Computed values

Compound & Symmetry & System & expt. & Functional & Result \\
\hline
SrCuCrS$_3$ & P2$_1$/m & temp. 600 K & - & r2SCAN meta-GGA & lattice component of thermal conductivity (κ$_l$) 1.5 W m⁻¹ K⁻¹; κ$_{lat}$ without phonon-isotope scattering 1.5 W m⁻¹ K⁻¹; lattice thermal conductivity of a polycrystal with 100 nm grains 1.2 W m⁻¹ K⁻¹; phonon thermal diffusivity D$_{ph}$ 0.71 mm²/s; C$_V$/V 2.12 MJ/(m³ K); specific-heat-weighted anharmonic phonon linewidth in percent of frequency 6.2 \\
KFeCl$_3$ & Pnma & temp. 300 K & - & r²SCAN+U & lattice component of thermal conductivity (κ$_l$) 1.1 W m⁻¹ K⁻¹; κ$_{lat}$ without phonon-isotope scattering 1.1 W m⁻¹ K⁻¹; lattice thermal conductivity of a polycrystal with 100 nm grains 0.99 W m⁻¹ K⁻¹; phonon thermal diffusivity D$_{ph}$ 0.68 mm²/s; C$_V$/V 1.65 MJ/(m³ K); specific-heat-weighted anharmonic phonon linewidth in percent of frequency 4.6 \\
Rb$_2$CaP$_2$O$_6$ & R$\bar{3}$m & temp. 600 K & - & r2SCAN meta-GGA & lattice component of thermal conductivity (κ$_l$) 1.3 W m⁻¹ K⁻¹; κ$_{lat}$ without phonon-isotope scattering 1.3 W m⁻¹ K⁻¹; lattice thermal conductivity of a polycrystal with 100 nm grains 1.2 W m⁻¹ K⁻¹; phonon thermal diffusivity D$_{ph}$ 0.53 mm²/s; C$_V$/V 2.38 MJ/(m³ K); specific-heat-weighted anharmonic phonon linewidth in percent of frequency 6.5 \\
ordered Ga$_{0.5}$Al$_{0.5}$Te & P$\bar{6}$m2 & temp. 300 K & - & r²SCAN+rVV10 & lattice component of thermal conductivity (κ$_l$) 13 W m⁻¹ K⁻¹; κ$_{lat}$ without phonon-isotope scattering 14 W m⁻¹ K⁻¹; lattice thermal conductivity of a polycrystal with 100 nm grains 6.3 W m⁻¹ K⁻¹; phonon thermal diffusivity D$_{ph}$ 10 mm²/s; C$_V$/V 1.26 MJ/(m³ K); specific-heat-weighted anharmonic phonon linewidth in percent of frequency 0.60 \\
GaSnON & Pca2$_1$ & temp. 600 K & - & r²SCAN+rVV10 & lattice component of thermal conductivity (κ$_l$) 11 W m⁻¹ K⁻¹; κ$_{lat}$ without phonon-isotope scattering 11 W m⁻¹ K⁻¹; lattice thermal conductivity of a polycrystal with 100 nm grains 5.1 W m⁻¹ K⁻¹; phonon thermal diffusivity D$_{ph}$ 4.5 mm²/s; C$_V$/V 2.47 MJ/(m³ K); specific-heat-weighted anharmonic phonon linewidth in percent of frequency 1.4 \\
tetragonal yttrium oxychloride & - & temp. 600 K & - & r2SCAN meta-GGA & lattice thermal conductivity along the a axis 3.6 W m⁻¹ K⁻¹; κ$_L$ along b 3.6 W m⁻¹ K⁻¹; c-axis lattice thermal conductivity 0.89 W m⁻¹ K⁻¹ \\
BiAlRuO6 & P42nm & at 600 K & - & r2SCAN meta-GGA & lattice thermal conductivity along the a axis 5.0 W m⁻¹ K⁻¹; κ$_L$ along b 5.0 W m⁻¹ K⁻¹; c-axis lattice thermal conductivity 6.4 W m⁻¹ K⁻¹ \\
K3Au3As2 & R-3m & at 300 K & - & r²SCAN+rVV10 & lattice component of thermal conductivity (κ$_l$) 0.63 W m⁻¹ K⁻¹; κ$_{lat}$ without phonon-isotope scattering 0.63 W m⁻¹ K⁻¹; lattice thermal conductivity of a polycrystal with 100 nm grains 0.53 W m⁻¹ K⁻¹; phonon thermal diffusivity D$_{ph}$ 0.42 mm²/s; C$_V$/V 1.51 MJ/(m³ K); specific-heat-weighted anharmonic phonon linewidth in percent of frequency 5.6 \\
GeS (germanium monosulfide) & P3m1 & temp. 300 K & GeS (Pnma): thermal conductivity = 2 W/(m K) (single crystal, 298 K, approximate) & r²SCAN+rVV10 & lattice component of thermal conductivity (κ$_l$) 10 W m⁻¹ K⁻¹; κ$_{lat}$ without phonon-isotope scattering 11 W m⁻¹ K⁻¹; lattice thermal conductivity of a polycrystal with 100 nm grains 6.6 W m⁻¹ K⁻¹; phonon thermal diffusivity D$_{ph}$ 6.3 mm²/s; C$_V$/V 1.60 MJ/(m³ K); specific-heat-weighted anharmonic phonon linewidth in percent of frequency 1.6 \\
LiMg$_2$ReN$_4$ & Pmn2$_1$ & temp. 600 K & - & r2SCAN meta-GGA & lattice component of thermal conductivity (κ$_l$) 7.2 W m⁻¹ K⁻¹; κ$_{lat}$ without phonon-isotope scattering 7.2 W m⁻¹ K⁻¹; lattice thermal conductivity of a polycrystal with 100 nm grains 5.1 W m⁻¹ K⁻¹; phonon thermal diffusivity D$_{ph}$ 2.4 mm²/s; C$_V$/V 2.95 MJ/(m³ K); specific-heat-weighted anharmonic phonon linewidth in percent of frequency 2.9 \\
EuHBr (europium hydride bromide) & P4/nmm & temp. 300 K & - & r2SCAN meta-GGA & lattice component of thermal conductivity (κ$_l$) 3.0 W m⁻¹ K⁻¹; κ$_{lat}$ without phonon-isotope scattering 3.0 W m⁻¹ K⁻¹; lattice thermal conductivity of a polycrystal with 100 nm grains 2.4 W m⁻¹ K⁻¹; phonon thermal diffusivity D$_{ph}$ 2.0 mm²/s; C$_V$/V 1.50 MJ/(m³ K); specific-heat-weighted anharmonic phonon linewidth in percent of frequency 3.0 \\
low clinoenstatite magnesium metasilicate & - & temp. 300 K & MgSiO3 (enstatite, Pbca): thermal conductivity = 4.5 W/(m K) (298 K, average of literature measurements, mostly 20-35 C), thermal conductivity = 4.47 W/(m K) (293 K) & r2SCAN meta-GGA & lattice thermal conductivity along the a axis 8.3 W m⁻¹ K⁻¹; κ$_L$ along b 7.8 W m⁻¹ K⁻¹; c-axis lattice thermal conductivity 11 W m⁻¹ K⁻¹ \\
CdZn2Te3 & Cc & at 300 K & - & r²SCAN+rVV10 & lattice component of thermal conductivity (κ$_l$) 5.9 W m⁻¹ K⁻¹; κ$_{lat}$ without phonon-isotope scattering 6.0 W m⁻¹ K⁻¹; lattice thermal conductivity of a polycrystal with 100 nm grains 2.5 W m⁻¹ K⁻¹; phonon thermal diffusivity D$_{ph}$ 4.4 mm²/s; C$_V$/V 1.33 MJ/(m³ K); specific-heat-weighted anharmonic phonon linewidth in percent of frequency 1.3 \\
Mg$_2$TaVO$_6$ & R3 & temp. 300 K & - & r²SCAN+U & lattice component of thermal conductivity (κ$_l$) 6.8 W m⁻¹ K⁻¹; κ$_{lat}$ without phonon-isotope scattering 6.8 W m⁻¹ K⁻¹; lattice thermal conductivity of a polycrystal with 100 nm grains 4.1 W m⁻¹ K⁻¹; phonon thermal diffusivity D$_{ph}$ 2.3 mm²/s; C$_V$/V 2.95 MJ/(m³ K); specific-heat-weighted anharmonic phonon linewidth in percent of frequency 2.1 \\
Zn$_2$TeO$_5$ & C2/c & temp. 300 K & - & r2SCAN meta-GGA & lattice component of thermal conductivity (κ$_l$) 3.4 W m⁻¹ K⁻¹; κ$_{lat}$ without phonon-isotope scattering 3.4 W m⁻¹ K⁻¹; lattice thermal conductivity of a polycrystal with 100 nm grains 2.7 W m⁻¹ K⁻¹; phonon thermal diffusivity D$_{ph}$ 1.2 mm²/s; C$_V$/V 2.83 MJ/(m³ K); specific-heat-weighted anharmonic phonon linewidth in percent of frequency 3.0 \\
Ba$_3$NiNb$_2$O$_9$ (barium nickel niobate) & P$\bar{3}$m1 & temp. 600 K & - & r²SCAN+U & lattice component of thermal conductivity (κ$_l$) 2.8 W m⁻¹ K⁻¹; κ$_{lat}$ without phonon-isotope scattering 2.8 W m⁻¹ K⁻¹; lattice thermal conductivity of a polycrystal with 100 nm grains 2.3 W m⁻¹ K⁻¹; phonon thermal diffusivity D$_{ph}$ 0.98 mm²/s; C$_V$/V 2.87 MJ/(m³ K); specific-heat-weighted anharmonic phonon linewidth in percent of frequency 4.6 \\